* thermal ALD of NiSi with a Ni(CO)4 half-cycle followed by a SiH2Cl2 half-cycle on Ni/Si-terminated NiSi(010), axis setting b < a < c, doses: 10 Pa for 2 s then 100 Pa for 10 s, with 5 s purges: a mean-field microkinetic model on RPBE//rev-vdW-DF2 (worse than guessing on published processes) (remark: this model missed its lab check; growth from the precursor alone may be false; the model has no sink for the precursor's carbon, so any that stays limits growth; saturation is unsure, as dense layers rebuild the surface; unlimited, CVD-like growth from an endless supply of gas, off the film's composition) net Ni gain per ALD cycle at a substrate temperature of 300 °C 0.16 atoms/nm², net Si gain per ALD cycle at a substrate temperature of 300 °C 0.086 atoms/nm²
* GaAlAs2:Be (P-4m2, 12.5% of Ga sites, [Be] = 1.4×10²¹ cm⁻³), long-range-ordered alloy, regularly spaced neutral dopants, constrained to the pristine r2SCAN cell, no SO coupling: HSE06 on r2SCAN geometries (remark: not checked against measurements) number of valence-band holes per acceptor 1, theoretical host Eg without dopants 1.824 eV